crystal  space group  system  functional  result
Hf2RuCu  Fm-3m  under uniaxial strain of +1.6% in the [110] direction, other dimensions fixed  r²SCAN  lowest q = 0 optical phonon frequency ν_opt (minus sign if imaginary) 105.3 cm-1
SrHg2Ga2  I4/mmm  -  MACE-MPA-0 (machine-learned potential)  lowest q = 0 optical phonon frequency ν_opt (minus sign if imaginary) 16.88 cm-1
CaAg4P2  Cmmm  -1.6% biaxial strain in the (001) plane  r²SCAN  lowest q = 0 optical phonon frequency ν_opt (minus sign if imaginary) 73.34 cm-1
YNi3Cu2  P6/mmm  (0001) in-plane biaxial strain of +0.75%  MACE-MPA-0 (machine-learned potential)  lowest q = 0 optical phonon frequency ν_opt (minus sign if imaginary) 60.31 cm-1
Ta7Pt  I4/mmm  -1.5% uniaxial strain parallel to [100]  PET-MAD-S 1.6 (machine-learned potential)  lowest q = 0 optical phonon frequency ν_opt (minus sign if imaginary) 97.35 cm-1
ScGe2NbO8  I-4m2  -  r²SCAN  lowest q = 0 optical phonon frequency ν_opt (minus sign if imaginary) 105.4 cm-1; directionally averaged lattice thermal conductivity κL at 300 K 8.985 W/mK; 300 K lattice thermal conductivity (LTC) transverse to the c axis 8.673 W/mK; phonon thermal conductivity along the c-axis at 300 K 9.609 W/mK; orientation-averaged phonon thermal conductivity at 300 K for isotopically pure material 9.048 W/mK
Sc4PS4  I4/m  -  SevenNet-0 (machine-learned potential)  lowest q = 0 optical phonon frequency ν_opt (minus sign if imaginary) 125.8 cm-1
MgS  P63mc  -  GGA-PBEsol  lowest q = 0 optical phonon frequency ν_opt (minus sign if imaginary) 33.89 cm-1
Sr2ScBiO6  I4/m  -  r2SCAN+D3(BJ)  lowest q = 0 optical phonon frequency ν_opt (minus sign if imaginary) -82.77 cm-1; ⟨ε∞⟩ 4.357; isotropically averaged refractive index n(λ → ∞) 2.087; signed birefringence (nε − nω) 0.026
Ga2Al2P3As  P3m1  cell parameters taken from Ga2Al2P3Sb  GFN1-xTB (tight binding)  lowest q = 0 optical phonon frequency ν_opt (minus sign if imaginary) 50.99 cm-1
Co3Si  Pm-3m  (111) biaxial strain, ε∥ = +1.5%, ε⊥ = 0  HSE  lowest q = 0 optical phonon frequency ν_opt (minus sign if imaginary) 173.0 cm-1
Co3Al2Ge  Cmmm  -  HSE  lowest q = 0 optical phonon frequency ν_opt (minus sign if imaginary) 143.5 cm-1
LaYBi2  R-3m  (10-10) in-plane biaxial strain of +1%  HSE12  lowest q = 0 optical phonon frequency ν_opt (minus sign if imaginary) 82.20 cm-1
Mg2Hf2Pd  I4/mmm  -  HISS  lowest q = 0 optical phonon frequency ν_opt (minus sign if imaginary) 62.53 cm-1
GeSi7  Cm  -  PET-OMat-S (machine-learned potential)  lowest q = 0 optical phonon frequency ν_opt (minus sign if imaginary) 96.59 cm-1
SrCuAgGeS3Se  P1  external pressure of 8 GPa  GGA-PBEsol  lowest q = 0 optical phonon frequency ν_opt (minus sign if imaginary) 43.96 cm-1
Li6S2Se  I4/mmm  -  GGA-PBEsol  lowest q = 0 optical phonon frequency ν_opt (minus sign if imaginary) 118.0 cm-1; ⟨ε∞⟩ 4.119; isotropically averaged refractive index n(λ → ∞) 2.030; signed birefringence (nε − nω) 0.000
SrBi2Se6  P-31m  -  MACE-MPA-0 (machine-learned potential)  lowest q = 0 optical phonon frequency ν_opt (minus sign if imaginary) -88.12 cm-1
In4GaAsSb4  Imm2  external pressure of 4.5 GPa  r²SCAN  lowest q = 0 optical phonon frequency ν_opt (minus sign if imaginary) 25.89 cm-1
Ga2GeTe  I-42d  (001) biaxial strain, ε∥ = +3%, ε⊥ = 0  GGA-PBEsol  lowest q = 0 optical phonon frequency ν_opt (minus sign if imaginary) 58.49 cm-1
Cr2Ni  Fd-3m  -  r²SCAN  lowest q = 0 optical phonon frequency ν_opt (minus sign if imaginary) 144.7 cm-1
SnSe2  Pa-3  -  GGA-PBEsol  lowest q = 0 optical phonon frequency ν_opt (minus sign if imaginary) 16.91 cm-1
MgTiN2  Pnma  -  r²SCAN  lowest q = 0 optical phonon frequency ν_opt (minus sign if imaginary) 120.9 cm-1; directionally averaged lattice thermal conductivity κL at 300 K 24.46 W/mK; orientation-averaged phonon thermal conductivity at 300 K for isotopically pure material 24.93 W/mK
ScZrRh2  Fm-3m  -  SevenNet-l3i5 (machine-learned potential)  lowest q = 0 optical phonon frequency ν_opt (minus sign if imaginary) 46.28 cm-1
GaAlN2  P4/nmm  -  r²SCAN  lowest q = 0 optical phonon frequency ν_opt (minus sign if imaginary) 162.8 cm-1; directionally averaged lattice thermal conductivity κL at 300 K 20.70 W/mK; 300 K lattice thermal conductivity (LTC) transverse to the c axis 22.97 W/mK; phonon thermal conductivity along the c-axis at 300 K 16.15 W/mK; orientation-averaged phonon thermal conductivity at 300 K for isotopically pure material 20.82 W/mK
Ge7C  Amm2  +1.6% biaxial strain in the (001) plane, other dimensions held  GGA-PBEsol  lowest q = 0 optical phonon frequency ν_opt (minus sign if imaginary) 54.35 cm-1
AgZn2I5  P1  external pressure of 3 GPa  GGA-PBEsol  lowest q = 0 optical phonon frequency ν_opt (minus sign if imaginary) 28.62 cm-1; ⟨ε∞⟩ 6.154; isotropically averaged refractive index n(λ → ∞) 2.481
PdSe2  P21/c  external pressure of 2 GPa  vdW-DF3-opt2  lowest q = 0 optical phonon frequency ν_opt (minus sign if imaginary) 54.35 cm-1
CdPdAu6  I4/mmm  external pressure of 2 GPa  HSE  lowest q = 0 optical phonon frequency ν_opt (minus sign if imaginary) 58.50 cm-1
NaTbO2  I41/amd  -0.5% biaxial strain in the (001) plane  PET-OMat-S (machine-learned potential)  lowest q = 0 optical phonon frequency ν_opt (minus sign if imaginary) 71.26 cm-1
Cs2PdF3Cl  Amm2  -  GGA-PBEsol  lowest q = 0 optical phonon frequency ν_opt (minus sign if imaginary) 50.88 cm-1
Ca2CrN2  C2/m  -  MACE-MPA-0 (machine-learned potential)  lowest q = 0 optical phonon frequency ν_opt (minus sign if imaginary) 122.2 cm-1